Calculations on (Gd, Ta) co-doped rutile TiO2 with 1 Gd and 1 Ta on Ti sites in 16 formula units (minimum-energy configuration among those examined, no residual stress, sp. gr. Cm, rutile parent-cell axes (a ≤ b)) with DFT (LDA) (remark: not checked against measurements; the rutile cell can't hold a distortion that may lower it; functionals disagree on how polar it is; undoped rutile TiO2 comes out much too soft; includes local shifts around the defects) yield an average polar displacement of Ti along a of 0.003 Å, a mean Ti polar displacement along the b axis of 0.003 Å and an average polar displacement of Ti along c of 0.018 Å.
Calculations on anatase TiO2 with 1 Dy for Ti and 1 interstitial H in 16 formula units (lowest arrangement found, stress-free, space group Pm, the ideal anatase cell's axes a ≤ b) with r²SCAN+rVV10 (remark: not checked against measurements; functionals disagree on whether it's polar; includes local shifts around the defects) yield an average polar displacement of Ti along a of 0.000 Å, a mean Ti polar displacement along the b axis of 0.006 Å, an average polar displacement of Ti along c of 0.005 Å and a P_ion (formal charges) of 0.3 μC/cm².